Calculated properties

According to r2SCAN, a Ga atom (neighbours O at 1.82, 1.86 and 1.87 Å; H at 1.60 Å; nearest metal Ga at 3.14 Å; 1.6 Å from the defect) at an O vacancy holding two H (charge 0; as two H on metals; the missing O was bonded to 1 In, 1 Ga and 1 Zn; nearest metals Ga at 1.8 Å, Zn at 2.2 Å, In at 2.3 Å, Zn at 2.8 Å and Ga at 3.6 Å) in amorphous InGaZnO4 (remark: not checked against measurements; a learned potential made the glass; includes a lasting rearrangement of the glass; with the core hole its sign may differ) has an initial-state Ga 1s binding-energy shift (relative to its element's mean in the defect-free film) of 0.41 eV and an initial-state Ga 1s binding-energy shift (relative to the same atom without the defect) of 0.33 eV.